First-principles data

| Compound | Symmetry | Method | Remark | Energy relative to the I41/a structure [meV/atom] |
|---|---|---|---|---|
| ordered Hf0.5Zr0.5O2 | Cmmm | SevenNet-0 (machine-learned potential) | - | -15.82 |
| niobium dioxide (NbO2) | Fm-3m | LDA (VWN) | doubtful: it includes the strain energy of another functional's geometry | 166.9 |
| barium tungstate (BaWO4) | Cmcm | PET-OMAD-S (machine-learned potential) | - | 70.96 |
| HgWO4 | C2/c | HSE06 | doubtful: two programs disagree under PBEsol | -39.56 |